DFT results

Within r²SCAN+D3(BJ)-ATM, the neutral indium self-interstitial in Au4In2Sb (P21/m) (28-site supercell, all Δμ = 0 relative to the elemental phases) (remark: doubtful: it includes the strain energy of another functional's geometry) is found to have a formation energy E_f of 0.67 eV.
The neutral phosphorus vacancy in BaThP2O8 (C2/c) (48-site supercell, all Δμ = 0 relative to the elemental phases) was studied in optB86b-vdW (remark: doubtful: it includes the strain energy of another functional's geometry), where its formation energy E_f equals 12.19 eV.